DFT results

crystal	space group	method	net magnetization [μB/atom]
LiAc2TaO6 (lithium actinium tantalum oxide)	#14	r²SCAN	0.00
HfIrAu	P63/mmc	PBE	0.00
intermetallic Pd3Hg3Pb4	#229	r²SCAN	0.00
ThPa2Hf2P5	R-3m	r²SCAN	0.00